Calculated properties

Crystal  Space group  Case  Theory  Remark  Result
Al(111) with one Al atom 2.4 Å below the surface replaced by In  -  -  rev-vdW-DF2  -  height of In above the clean surface's top atoms -2.29 Å; displacement of In from the lattice site 0.10 Å; distance from In to the nearest Al 2.91 Å; Bader charge of In -0.62 e; largest displacement of a host atom 0.18 Å
Si(100)-(2×1), with one OH and one H on each dimer, and every OH on the same side of the row  -  O atom (in a molecule with no bond to the surface; bonded to H and C; donating an H bond to O) of intact adsorbed acetic acid, coverage 0.85 per nm²  r2SCAN ΔSCF on r2SCAN+rVV10 geometries  at best metastable, as a reacted form is lower  core-level O 1s binding energy (from the vacuum level of the adsorbate-free surface, calibrated to one measured line) 538.09 eV
neighbouring Sb_B + V_N pair in unsupported monolayer h-BN  -  -  r2SCAN+rVV10 + SOC  such values missed their lab check  transition level above valence band (+1/0) 1.06 eV; transition level relative to the vacuum level (+1/0) -4.98 eV; transition level above valence band (0/-1) 3.21 eV; transition level relative to the vacuum level (0/-1) -2.83 eV
the reaction Ti(N(CH3)2)3Cp(g) + Al(CH3)3(g) → TiAl(s) + 15/4 C2H4(g) + 3 HCN(g) + 7/2 CH4(g)  -  -  CCSD(T) with measured sublimation enthalpies and rev-vdW-DF2's formation energy of the solid  -  reaction enthalpy at 298 K 4.79 eV
gas-phase electron-impact dissociative ionization MoO2Cl(OH) + e⁻ → OH⁺ + MoO2Cl + 2e⁻  -  -  CCSD(T)//ωB97X-D3(BJ)  not checked against measurements; some of this molecule's thresholds have a large triples correction  thermochemical threshold energy at 0 K 17.51 eV
RuSi  Pm-3m, No. 221  Ti dopant on a Ru site  DFT (r2SCAN)  it's magnetic in only some functionals  relaxation volume (216-site supercell) 4.0 Å³; distance from the defect atom to the nearest Si atom 2.56 Å; Bader charge of the Ti defect atom 1.16 e; local magnetic moment of the Ti defect atom along the cell's 0.95 μB
(31-42) TB in WC-type TaN  -  -  DFT-PBEsol  not checked against measurements; a lower structure may exist; may not be converged; the cut leaves faces that lie above the crystal's plain ones  work of separation 4.06 J/m²
the gas-phase reaction PbF3 → PbF2 + F  -  -  a collision-limit estimate on CCSD(T)//PBE0-D3(BJ)  not checked against measurements  log10 of an upper bound on the high-pressure rate constant in s⁻¹ (200 °C) 2.8; log10 of an upper bound on the high-pressure rate constant in s⁻¹ (300 °C) 5.1; log10 of an upper bound on the high-pressure rate constant in s⁻¹ (400 °C) 6.8